Within r²SCAN, the (011) facet of V6Mo5Fe (Immm) is found to have a WF of 3.9 eV.
Within r²SCAN, the (211) facet of Na2Sr6Ir (Fm-3m) is found to have a WF of 2.6 eV.
Within r²SCAN, the (100) facet of ZnCr5Se8 (C2/m) is found to have a WF of 5.5 eV.
The (011) surface of Ti3GaC (Cmcm) was studied in r²SCAN, where its WF equals 3.8 eV.
The (001) facet of NaPb4S5 (I4/m) was studied in r²SCAN+rVV10, where its WF equals 4.8 eV.
The (103) facet of La2Te (Pnma) was studied in r²SCAN+rVV10, where its WF equals 3.0 eV.
The (20-25) surface of Y2Ni3Ir (R-3m) (no spin) was studied in GGA-PBEsol, where its WF equals 3.5 eV.
The (131) surface of Hf5NbC6 (C2/m) was studied in r²SCAN, where its WF equals 3.8 eV.
The (10-17) facet of Y2SiTe (R-3m) was studied in r²SCAN, where its WF equals 4.2 eV.
The (312) facet of TiVFe6 (P4/mmm) was studied in r²SCAN, where its WF equals 4.0 eV.
The (170) facet of NaAuIn2 (Cmcm) was studied in r²SCAN+rVV10, where its WF equals 3.6 eV.
The (210) facet of HfPtSi (Pnma) was studied in r²SCAN, where its WF equals 4.4 eV.
Within r²SCAN, the (011) facet of Co6Ge2B (Amm2) is found to have a WF of 4.8 eV.
The (001) facet of orthorhombic nickel germanide (Pnma) (non-spin-polarized) was studied in r²SCAN+rVV10, where its WF equals 4.6 eV.
The (10-13) surface of BaGaGe (P63/mmc) was studied in r²SCAN, where its WF equals 3.0 eV.
Within r²SCAN, the (10-12) surface of GdZrB4 (P6/mmm) is found to have a WF of 3.4 eV.
Within r²SCAN+rVV10, the (131) facet of TaNbB (Cmcm) is found to have a WF of 3.9 eV.
The (10-12) facet of BaTl2 (P63/mmc) was studied in r²SCAN+rVV10, where its WF equals 2.9 eV.
Within r²SCAN, the (20-1) facet of Ba3O2Cl (C2/m) is found to have a WF of 2.5 eV.
The (001) facet of Ca3Zn (Cmcm) was studied in r²SCAN, where its WF equals 2.7 eV.
Within r²SCAN+rVV10, the (111) facet of PbTe2 (I4/mcm) is found to have a WF of 4.9 eV.
Within r²SCAN, the (01-15) surface of Li2AgGa2 (R-3m) is found to have a WF of 4.0 eV.
Within r²SCAN, the (10-14) facet of Y2GaTe (R-3m) is found to have a WF of 3.7 eV.
The (210) facet of Tm2CdGe2 (P4/mbm) was studied in r²SCAN, where its WF equals 4.2 eV.